First-principles data

Compound & System & Method & Remark & Result \\
\hline
bond scission in IrH(CO)$_{4}$* to give IrH(CO)$_{3}$* and CO* on Ir(111) with a pre-existing NH adlayer of density 5.8 nm⁻² & periodic surface cell of 1.03 square nanometres & harmonic transition-state theory on r2SCAN+rVV10//rev-vdW-DF2 & the same calculation in rev-vdW-DF2 missed its lab check on clean surfaces' barriers; the layer rearranges into a higher form than its reference, and a lower one may exist; an adsorbed state may be short-lived; an earlier saddle may be higher; may be too fast, as any rise to the separated fragments isn't counted & log10 of the forward rate coefficient in s⁻¹ at 200 °C 10.6; log10 of the forward rate coefficient in s⁻¹ at 300 °C 11.0; log10 of the forward rate coefficient in s⁻¹ at 400 °C 11.3 \\
reaction Ru(C6H6)(chd)* + O* → Ru(chd)* + cyclo[CH(O)CHCHCHCHCH]* on Ru(0001) precovered with 7.5 O per nm² & 1.59 nm² cell, chd: 1,3-cyclohexadiene & harmonic transition-state theory on RPBE//rev-vdW-DF2 & the path may rise further; only an estimate, as no saddle converged; may be too fast, as any rise to the separated fragments isn't counted & log10 of the forward rate constant in s⁻¹ at 200 °C, per site at unit coverages 0.1; log10 of the forward rate constant in s⁻¹ at 300 °C, per site at unit coverages 2.1; log10 of the forward rate constant in s⁻¹ at 400 °C, per site at unit coverages 3.6 \\